formula	system	theory	remark	result
O-site N in amorphous Ga-Zn mixed oxide ([Ga]:[Zn] = 5:1)	on a threefold O site with Ga neighbors at 1.86, 1.89 and 1.98 Å in the pristine host, Fermi energy at the conduction band edge, with respect to ½N2 and ½O2	HISS	a learned potential made the glass; not checked against measurements, and a related check on crystals missed; one site in one model; may include the glass's own relaxation	E_f (q = +1) 7.03 eV; E_f (q = -1) 2.65 eV
In-Ga-Zn oxide (amorphous, 3:1:2 metal atomic ratio)	O atom (bonded to 1 In, 1 Ga and 1 Zn at 1.80 to 2.07 Å), defect-free, melt-quenched sample 3	LAK on r²SCAN geometries	such values missed their lab check; a learned potential made the glass	¹⁷O NMR quadrupolar coupling parameter C_Q 4.51 MHz
a-HfO2 with an OH site density of 6.7 sites/nm²	reaction C2F3O2* + H* → CF3COOH at a full inhibitor layer of CF3COOH (bound by CF3COOH + OH* → C2O2F3* + H2O; 4.2 per nm²), supercell area of 1.19 nm²	transition-state theory on r²SCAN+rVV10	this method missed its lab check on layers' densities and losses; an upper limit; one patch of a glass that a learned potential made	Arrhenius activation energy for the forward reaction (250 °C) 1.66 eV; log10(A/s⁻¹) for the forward reaction at 250 °C 12.7; common logarithm of the forward-reaction rate coefficient in s⁻¹ at 250 °C -3.3
MoOCl4* dissociation to MoOCl3* + Cl* on C2H5/Mo(110) with 3.6 C2H5 species/nm²	A = 1.12 nm²	r²SCAN+rVV10//rev-vdW-DF2	the same calculation in rev-vdW-DF2 missed its lab check on clean surfaces' barriers; the layer rearranges into a higher form than its reference, and a lower one may exist; the clean surface's value is doubtful	change in transition-state energy from the clean surface, with both energies relative to the gas 0.75 eV
α-Al2O3	N–N complex (N_O–N_O), charge -1, spin 1/2, about C1 symmetry, nucleus: Al with 2 N at 1.84 to 1.99 Å and 4 O at 1.87 to 2.09 Å, 1.99 Å from the atom with the most spin	r²SCAN on HSE06 geometries	the sign means little, as η is near 1	²⁷Al quadrupolar coupling constant -8.81 MHz
the reaction Ir(cyclo[CCH2CH2CHCHCH2CH2CH])(EtCp)* → Ir(EtCp)* + cyclo[CCH2CH2CHCHCH2CH2CH]* on Ir(211)	-	rev-vdW-DF2	this method missed its lab check; the barrier may be far too high, as the path may not begin at the reactant's lowest pose; only an estimate, as no saddle converged	E_TS − E_IS, with the adsorbed reactant as initial state 2.16 eV
OH-terminated α-cristobalite SiO2(101) bearing 4.9 single Si–OH groups per square nanometer	Cl atom (in Cl3HTa; bonded to Ta; Cl-Ta 2.35 Å; one of 2 alike) of the adsorbed product of the step O-TaCl4* + SiH4 → O-TaHCl3* + SiH3Cl (earlier: TaCl5 binds at O-H and loses Cl as HCl), adsorbed at a surface density of 0.61 × 10¹⁴ per cm²	r²SCAN ΔSCF on r²SCAN+rVV10 geometries	its lab check passed, but had no case like this; the product may have lower forms	E_B(Cl 2p3/2) (adsorbate-free surface E_vac = 0, calibrated to one experimental line) 204.90 eV
gaseous Ga(CH6N2)(Me)3 (CH6N2 has SMILES CNN)	from the crystal with space group P21/c, 4 formula units per primitive cell	rev-vdW-DF2	-	permanent dipole moment 4.38 D; lowest harmonic vibrational frequency 45 cm⁻¹; average length of the Ga–C bonds 1.994 angstrom; average length of the Ga–N bonds 2.216 angstrom